Q: What does HSE06+D3 give for an ultrathin sheet of Li₂TeCl₆ (P3̄1m) (3 layers thick)?
A: The ionization potential (IP) is 7.70 eV.